{"formula": "CaCu5-type SrCu5", "case": "(11-21) surface", "xc": "r2SCAN", "work function Φ [eV]": 3.30}
{"formula": "chalcopyrite ZnSiP2", "sg": "I-42d", "case": "temperature: 300", "xc": "Boltzmann equation in the hybrid HSE06", "mean phonon thermal conductivity at 300 K from Boltzmann transport with the HSE06 hybrid functional [W/m-K]": 27.46, "lowest directional lattice thermal conductivity at 300 K from the Boltzmann transport equation with HSE06 [W/m-K]": 27.17, "κL,max/κL,min at 300 K (HSE06, BTE)": 1.03, "average phonon broadening relative to mode frequency at 300 K from the BTE with the HSE06 hybrid functional [%]": 0.62, "fractional contribution of the wave-like channel to κph at T = 300 K (BTE, HSE06 force constants) [%]": 0.57}
{"formula": "V3SiC", "sg": "Cmcm", "xc": "r2SCAN", "phonon-limited resistivity at 300 K along the most conductive direction (r2SCAN, with any spin-orbit correction) [μΩ-cm]": 28.09}
{"formula": "Cd5Ga2Se8", "sg": "I-4m2", "xc": "r2SCAN's bands fitted to HSE06's (with spin-orbit coupling)", "input bandgap (HSE06+SOC) [eV]": 1.67}
{"formula": "Mg2CdS3", "sg": "#43", "xc": "r2SCAN+rVV10", "volume per atom [Å^3/atom]": 23.3}
{"formula": "barium zinc tungstate (Ba2ZnWO6)", "sg": "#225", "xc": "r2SCAN0", "enthalpy of formation [eV per atom]": -2.70}
{"formula": "AgInSnS4", "sg": "P4122", "xc": "r2SCAN", "enthalpy of formation [eV per atom]": -0.56}
{"formula": "EuYSi4N7", "sg": "#186", "case": "(10-12) surface", "xc": "r2SCAN", "remark": "may be polar", "specific surface energy [J/m²]": 2.01}
{"formula": "orthorhombic magnesium germanium nitride", "xc": "AMSET (on r2SCAN's bands)", "μe in the photodiode [cm2/V·s]": 633.5, "mobility μp of holes in the photodiode material [cm2/V·s]": 58.7}
{"formula": "NiRuF6", "sg": "#148", "xc": "r2SCAN+U+rVV10", "bulk elastic modulus [GPa]": 52}
{"formula": "Ba2Sn3O8", "sg": "#12", "case": "(100) surface", "xc": "r2SCAN", "ionization potential (IP) [eV]": 3.29}
{"formula": "Zr8O2N3", "sg": "C2/m", "xc": "r2SCAN", "magnetic moment per atom [Bohr magnetons per atom]": 0.00}